DFT results

At the DFT-PBEsol level, AuZn<sub>3</sub>Zr<sub>4</sub> in P4/mmm, #123 shows a lowest zone-centre optic mode frequency (negative when imaginary) of 54.25 cm^-1. According to DFT-PBEsol, AuY in P6<sub>3</sub>/mmc, #194 has a lowest zone-centre optic mode frequency (negative when imaginary) of 74.29 cm^-1. According to DFT-r2SCAN, Ba<sub>2</sub>GaO<sub>6</sub>Sb in Fm-3m, #225 has a lowest zone-centre optic mode frequency (negative when imaginary) of 134.6 cm^-1, a mean κ<sub>lat</sub> (T = 300 K) of 6.995 W/m·K and an average κ<sub>L</sub> at 300 K (isotopically pure) of 7.035 W/m·K. According to DFT-HSE06, wurtzite GaN (under +2.25% shear between [1-100] and [11-20]) has a lowest zone-centre optic mode frequency (negative when imaginary) of 143.6 cm^-1. According to DFT-r2SCAN, Cl<sub>4</sub>Rb<sub>2</sub>Zn in I4/mmm, #139 (in the unit cell of Rb<sub>2</sub>CdCl<sub>4</sub>) has a lowest zone-centre optic mode frequency (negative when imaginary) of -77.74 cm^-1, a mean high-frequency relative permittivity of 2.578, a direction-averaged n(0) of 1.606 and a refractive index difference n<sub>e</sub> − n<sub>o</sub> of -0.052. According to MACE-MPA-0 (machine-learned potential), La2TiNbGe2 in P-4m2 (+2% biaxial strain in the (001) plane) has a lowest zone-centre optic mode frequency (negative when imaginary) of 61.16 cm^-1. At the DFT-PBEsol level, NaS in P-6m2 shows a lowest zone-centre optic mode frequency (negative when imaginary) of 60.64 cm^-1. According to PET-OMAD-S (machine-learned potential), AlB<sub>4</sub>N<sub>5</sub> in R3m, #160 has a lowest zone-centre optic mode frequency (negative when imaginary) of 167.9 cm^-1, a mean κ<sub>lat</sub> (T = 300 K) of 165.3 W/m·K, a κ<sub>L</sub> (⊥ c, 300 K) of 218.4 W/m·K and an average κ<sub>L</sub> at 300 K (isotopically pure) of 196.5 W/m·K.